Calculated properties

1. BaFe2(P2O7)2 [P-1]: r²SCAN+U K/G 1.27, P-wave velocity VP 5.78 km/s, speed of sound (transverse waves) 3.58 km/s, vm 3.95 km/s, Debye temperature TD 493 K, minimum lattice thermal conductivity κ_min 1.3 W/m·K
2. Pd3Al7 [Im-3m]: r2SCAN (remark: metallic, and in good metals electrons carry most of the heat) K/G 2.04, P-wave velocity VP 6.21 km/s, speed of sound (transverse waves) 3.38 km/s, vm 3.77 km/s, Debye temperature TD 440 K, minimum lattice thermal conductivity κ_min 1.1 W/m·K
3. La3Pd6Cu2 [Im-3m]: r2SCAN (remark: metallic, and in good metals electrons carry most of the heat) K/G 2.71, P-wave velocity VP 3.90 km/s, speed of sound (transverse waves) 1.94 km/s, vm 2.18 km/s, Debye temperature TD 239 K, minimum lattice thermal conductivity κ_min 0.59 W/m·K
4. SrLaMnSbO6 [Pc]: r²SCAN+U K/G 2.22, P-wave velocity VP 6.04 km/s, speed of sound (transverse waves) 3.20 km/s, vm 3.58 km/s, Debye temperature TD 450 K, minimum lattice thermal conductivity κ_min 1.2 W/m·K
5. PdCu4 [I4/m]: r2SCAN (remark: metallic, and in good metals electrons carry most of the heat) K/G 3.36, P-wave velocity VP 4.89 km/s, speed of sound (transverse waves) 2.26 km/s, vm 2.54 km/s, Debye temperature TD 329 K, minimum lattice thermal conductivity κ_min 0.99 W/m·K
6. CrFe2Ni5 [I4/mmm]: r2SCAN (remark: metallic, and in good metals electrons carry most of the heat) K/G 1.95, P-wave velocity VP 6.17 km/s, speed of sound (transverse waves) 3.40 km/s, vm 3.79 km/s, Debye temperature TD 505 K, minimum lattice thermal conductivity κ_min 1.4 W/m·K
7. Zr4InAl [C2/m]: r2SCAN (remark: metallic, and in good metals electrons carry most of the heat) K/G 1.88, P-wave velocity VP 5.16 km/s, speed of sound (transverse waves) 2.88 km/s, vm 3.21 km/s, Debye temperature TD 343 K, minimum lattice thermal conductivity κ_min 0.78 W/m·K
8. Zr2GaSn [P21/m]: r2SCAN (remark: metallic, and in good metals electrons carry most of the heat) K/G 1.87, P-wave velocity VP 5.15 km/s, speed of sound (transverse waves) 2.88 km/s, vm 3.20 km/s, Debye temperature TD 345 K, minimum lattice thermal conductivity κ_min 0.80 W/m·K
9. MgCr2S4 [Fd-3m]: r2SCAN K/G 2.47, P-wave velocity VP 6.49 km/s, speed of sound (transverse waves) 3.33 km/s, vm 3.73 km/s, Debye temperature TD 417 K, minimum lattice thermal conductivity κ_min 1.0 W/m·K
10. C8H12CaN2O8 [P21/c]: r²SCAN+rVV10 K/G 2.11, P-wave velocity VP 5.37 km/s, speed of sound (transverse waves) 2.89 km/s, vm 3.23 km/s, Debye temperature TD 467 K, minimum lattice thermal conductivity κ_min 1.5 W/m·K
11. Sr6PdZn5 [Cmmm]: r2SCAN (remark: metallic, and in good metals electrons carry most of the heat) K/G 1.83, P-wave velocity VP 3.38 km/s, speed of sound (transverse waves) 1.90 km/s, vm 2.11 km/s, Debye temperature TD 206 K, minimum lattice thermal conductivity κ_min 0.43 W/m·K
12. YAu3Zn2 [P63/mmc]: r2SCAN (remark: metallic, and in good metals electrons carry most of the heat) K/G 3.61, P-wave velocity VP 3.54 km/s, speed of sound (transverse waves) 1.59 km/s, vm 1.79 km/s, Debye temperature TD 202 K, minimum lattice thermal conductivity κ_min 0.53 W/m·K
13. Rh5ZnIn4 [P4/mmm]: r2SCAN (remark: metallic, and in good metals electrons carry most of the heat) K/G 2.43, P-wave velocity VP 5.01 km/s, speed of sound (transverse waves) 2.58 km/s, vm 2.89 km/s, Debye temperature TD 343 K, minimum lattice thermal conductivity κ_min 0.90 W/m·K
14. Fe2CoInN [P4/mmm]: r2SCAN (remark: metallic, and in good metals electrons carry most of the heat) K/G 2.14, P-wave velocity VP 5.93 km/s, speed of sound (transverse waves) 3.18 km/s, vm 3.55 km/s, Debye temperature TD 467 K, minimum lattice thermal conductivity κ_min 1.3 W/m·K
15. Heusler ScPd2Ga: r2SCAN (remark: metallic, and in good metals electrons carry most of the heat) K/G 4.02, P-wave velocity VP 4.70 km/s, speed of sound (transverse waves) 2.03 km/s, vm 2.29 km/s, Debye temperature TD 272 K, minimum lattice thermal conductivity κ_min 0.77 W/m·K
16. Mg5Ge3 [I4/mcm]: r2SCAN (remark: metallic, and in good metals electrons carry most of the heat) K/G 2.48, P-wave velocity VP 4.88 km/s, speed of sound (transverse waves) 2.50 km/s, vm 2.80 km/s, Debye temperature TD 308 K, minimum lattice thermal conductivity κ_min 0.75 W/m·K
17. Fe5Ni7 [C2/m]: r2SCAN (remark: metallic, and in good metals electrons carry most of the heat) K/G 2.90, P-wave velocity VP 5.76 km/s, speed of sound (transverse waves) 2.80 km/s, vm 3.14 km/s, Debye temperature TD 420 K, minimum lattice thermal conductivity κ_min 1.3 W/m·K
18. Ti2IrAu [P4/mmm]: r2SCAN (remark: metallic, and in good metals electrons carry most of the heat) K/G 2.77, P-wave velocity VP 4.66 km/s, speed of sound (transverse waves) 2.30 km/s, vm 2.58 km/s, Debye temperature TD 306 K, minimum lattice thermal conductivity κ_min 0.81 W/m·K
19. Mg4Pt2Ga3 [C2/m]: r2SCAN (remark: metallic, and in good metals electrons carry most of the heat) K/G 1.94, P-wave velocity VP 4.37 km/s, speed of sound (transverse waves) 2.42 km/s, vm 2.69 km/s, Debye temperature TD 307 K, minimum lattice thermal conductivity κ_min 0.75 W/m·K
20. Ba2Pd8P [Amm2]: r2SCAN (remark: metallic, and in good metals electrons carry most of the heat) K/G 2.78, P-wave velocity VP 4.15 km/s, speed of sound (transverse waves) 2.05 km/s, vm 2.30 km/s, Debye temperature TD 254 K, minimum lattice thermal conductivity κ_min 0.63 W/m·K
21. Ba2NiRuO6 [R-3m]: r²SCAN+U (remark: metallic, and in good metals electrons carry most of the heat) K/G 2.63, P-wave velocity VP 5.26 km/s, speed of sound (transverse waves) 2.64 km/s, vm 2.96 km/s, Debye temperature TD 371 K, minimum lattice thermal conductivity κ_min 1.0 W/m·K
22. LaScZn10 [Pmmm]: r2SCAN (remark: metallic, and in good metals electrons carry most of the heat) K/G 1.82, P-wave velocity VP 4.69 km/s, speed of sound (transverse waves) 2.65 km/s, vm 2.94 km/s, Debye temperature TD 343 K, minimum lattice thermal conductivity κ_min 0.85 W/m·K
23. Sr2MnPt4Si3 [P-4m2]: r2SCAN (remark: metallic, and in good metals electrons carry most of the heat) K/G 3.22, P-wave velocity VP 4.21 km/s, speed of sound (transverse waves) 1.97 km/s, vm 2.22 km/s, Debye temperature TD 249 K, minimum lattice thermal conductivity κ_min 0.65 W/m·K
24. CaPb2O2Br2 [C2/m]: r²SCAN+rVV10 K/G 1.95, P-wave velocity VP 2.79 km/s, speed of sound (transverse waves) 1.54 km/s, vm 1.72 km/s, Debye temperature TD 178 K, minimum lattice thermal conductivity κ_min 0.39 W/m·K
25. TbNiIn [P-62m]: r2SCAN (remark: metallic, and in good metals electrons carry most of the heat) K/G 3.45, P-wave velocity VP 3.74 km/s, speed of sound (transverse waves) 1.71 km/s, vm 1.93 km/s, Debye temperature TD 212 K, minimum lattice thermal conductivity κ_min 0.54 W/m·K
26. Cu(NH3)5F2·NH3 [P21]: r²SCAN+rVV10 K/G 3.05, P-wave velocity VP 4.57 km/s, speed of sound (transverse waves) 2.18 km/s, vm 2.45 km/s, Debye temperature TD 376 K, minimum lattice thermal conductivity κ_min 1.3 W/m·K
27. Cu2HfTe2Se [C2/m]: r2SCAN K/G 1.88, P-wave velocity VP 3.34 km/s, speed of sound (transverse waves) 1.86 km/s, vm 2.07 km/s, Debye temperature TD 214 K, minimum lattice thermal conductivity κ_min 0.47 W/m·K
28. MgPt5Ag2 [I4/mmm]: r2SCAN (remark: metallic, and in good metals electrons carry most of the heat) K/G 3.18, P-wave velocity VP 4.04 km/s, speed of sound (transverse waves) 1.90 km/s, vm 2.14 km/s, Debye temperature TD 255 K, minimum lattice thermal conductivity κ_min 0.70 W/m·K
29. KCu(CO3)F [Pmc21]: r2SCAN K/G 2.52, P-wave velocity VP 5.22 km/s, speed of sound (transverse waves) 2.66 km/s, vm 2.98 km/s, Debye temperature TD 379 K, minimum lattice thermal conductivity κ_min 1.1 W/m·K
30. Ca5Si2P [I4/mcm]: r2SCAN K/G 1.36, P-wave velocity VP 6.26 km/s, speed of sound (transverse waves) 3.82 km/s, vm 4.22 km/s, Debye temperature TD 425 K, minimum lattice thermal conductivity κ_min 0.89 W/m·K
31. Ba2Ag4Sb3As [P-4m2]: r²SCAN+rVV10 (remark: metallic, and in good metals electrons carry most of the heat) K/G 3.11, P-wave velocity VP 3.46 km/s, speed of sound (transverse waves) 1.64 km/s, vm 1.85 km/s, Debye temperature TD 186 K, minimum lattice thermal conductivity κ_min 0.43 W/m·K
32. C14H16N2 [P21/c]: r²SCAN+rVV10 K/G 2.42, P-wave velocity VP 3.96 km/s, speed of sound (transverse waves) 2.04 km/s, vm 2.29 km/s, Debye temperature TD 335 K, minimum lattice thermal conductivity κ_min 1.1 W/m·K